DFT results

compound  symmetry  functional  result
Zr3Tl2OF12  R-3m  DFT (r2SCAN)  rms displacement at 298 K (Tl, c) 0.176 Å; rms displacement at 298 K (Tl, perpendicular to c) 0.154 Å; rms displacement at 298 K (Zr, c) 0.081 Å; rms displacement at 298 K (Zr, perpendicular to c) 0.067 Å; rms displacement at 298 K (O, c) 0.105 Å; rms displacement at 298 K (O, perpendicular to c) 0.071 Å
scandium silver germanide (ScAgGe)  P-62m  DFT (r2SCAN)  rms displacement at 298 K (Sc, c) 0.081 Å; rms displacement at 298 K (Sc, perpendicular to c) 0.082 Å; rms displacement at 298 K (Ag, c) 0.102 Å; rms displacement at 298 K (Ag, perpendicular to c) 0.085 Å; rms displacement at 298 K (Ge, c) 0.077 Å; rms displacement at 298 K (Ge, perpendicular to c) 0.080 Å